Calculated properties

Task: estimate the SCAN result for a MgCaH4(100) slab (P2_1/m) (film 17.3 angstroms in thickness) (remark: doubtful: it includes the strain energy of another functional's geometry).
Answer: specific surface energy 0.8 J/m²

Task: estimate the PBEsol+D3(BJ) result for a Cd2SSe(11-20) slab (P3m1) (film 8.6 angstroms in thickness) (remark: doubtful: it includes the strain energy of another functional's geometry).
Answer: specific surface energy 0.5 J/m²

Q: What does DFT-PBE give for a TaYO4(100) slab (I-4m2) (film 8.0 angstroms in thickness)?
A: The specific surface energy is 0.6 J/m².

Q: What does DFT (LDA) give for a cubic Sn3Y(111) slab (film 10.7 angstroms in thickness)?
A: The specific surface energy is 0.6 J/m².

Task: estimate the DFT-PBE result for a ZnCdSb4(110) slab (F222) (film 6.9 angstroms in thickness).
Answer: specific surface energy 0.4 J/m²

Q: What does DFT (LDA) give for the (110) surface of V2CN (P4/mmm) (6.2 Å film)?
A: The specific surface energy is 1.7 J/m².

Q: What does DFT-PBEsol give for a Ga2AsCl(100) slab (Pmn2_1) (film 6.0 angstroms in thickness)?
A: The specific surface energy is 0.3 J/m².

Task: estimate the PET-OMat-S (machine-learned potential) result for a ZnCd2S2Se(100) slab (I-4m2) (film 8.1 angstroms in thickness).
Answer: specific surface energy 0.3 J/m²

Task: estimate the DFT-PBEsol result for the (100) surface of LiTiO2 (I41/amd) (6.1 Å film) (remark: doubtful: it includes the strain energy of another functional's geometry).
Answer: specific surface energy 1.2 J/m²

Q: What does DFT-r2SCAN give for the (11-20) surface of GeC (R-3m) (6.5 Å film)?
A: The specific surface energy is 1.6 J/m².

Task: estimate the DFT-r2SCAN result for the (0001) surface of alpha-quartz SiO2 (P3221) (5.5 Å film).
Answer: specific surface energy 2.6 J/m²
Experimentally, SiO2 (quartz, P3121) has a mean surface energy of 0.78 J/m² (powder).

Q: What does revPBE give for a WCoP(001) slab (Pnma) (film 10.0 angstroms in thickness) (remark: doubtful: it includes the strain energy of another functional's geometry)?
A: The specific surface energy is 2.4 J/m².

Q: What does DFT-PBEsol give for a CaC2-type LuC2(100) slab (I4/mmm) (film 7.0 angstroms in thickness)?
A: The specific surface energy is 1.5 J/m².

Q: What does DFT-PBEsol give for an In3PAsSb(010) slab (Cm) (film 6.5 angstroms in thickness)?
A: The specific surface energy is 0.6 J/m².

Task: estimate the SevenNet-l3i5 (machine-learned potential) result for a Ni3FeB2(110) slab (Fmm2) (film 7.3 angstroms in thickness).
Answer: specific surface energy 2.5 J/m²

Task: estimate the PET-OMat-S (machine-learned potential) result for a MoSi2C3(010) slab (Imm2) (film 9.7 angstroms in thickness).
Answer: specific surface energy 1.6 J/m²

Task: estimate the PET-OMAD-S (machine-learned potential) result for the (11-20) surface of PdTeSe (P3m1) (5.9 Å film).
Answer: specific surface energy 0.7 J/m²

Task: estimate the PET-MAD-S 1.6 (machine-learned potential) result for the (11-20) surface of AuSbTe2 (R3m) (8.3 Å film).
Answer: specific surface energy 0.3 J/m²

Q: What does DFT (LDA) give for a chalcopyrite MgSiAs2(110) slab (film 10.5 angstroms in thickness) (remark: doubtful: it includes the strain energy of another functional's geometry)?
A: The specific surface energy is 0.8 J/m².

Task: estimate the DFT-PBEsol result for a marcasite-type RuAs2(100) slab (film 8.1 angstroms in thickness).
Answer: specific surface energy 2.3 J/m²

Q: What does PET-OMat-S (machine-learned potential) give for an Al3PAs2(11-20) slab (P3m1) (film 6.0 angstroms in thickness)?
A: The specific surface energy is 0.8 J/m².

Q: What does DFT-PBEsol give for an alpha-MoB(110) slab (film 5.5 angstroms in thickness)?
A: The specific surface energy is 3.1 J/m².

Task: estimate the MACE-MPA-0 (machine-learned potential) result for an In2Ga2P3Bi(010) slab (Cm) (film 10.2 angstroms in thickness).
Answer: specific surface energy 0.4 J/m²

Q: What does DFT-r2SCAN give for a EuGe2-type BaSi2(11-20) slab (film 6.1 angstroms in thickness) (remark: doubtful: it includes the strain energy of another functional's geometry)?
A: The specific surface energy is 0.6 J/m².